First-principles data

With HSE06 (relaxed in HSE06), we obtain for interstitial O in a-InGaZnO₄ at a reduced density of 5.24 g/cm³ (site with a peroxide configuration at q = 0, O–Ga = 1.93 Å and O–In = 2.28 Å on one O, O–Zn = 1.96 Å and O–In = 2.22 Å on the other) (remark: a learned potential made the glass; not checked against measurements, and a related check on crystals missed; one site in one model; a lower form of another sort isn't counted) a charge-state transition level (1−/0) under the CBM of 0.59 eV, a charge-state transition level (2−/1−) under the CBM of 1.25 eV, a charge-state transition level (1−/0) referenced to the VBM of 1.90 eV and a charge-state transition level (2−/1−) referenced to the VBM of 1.24 eV.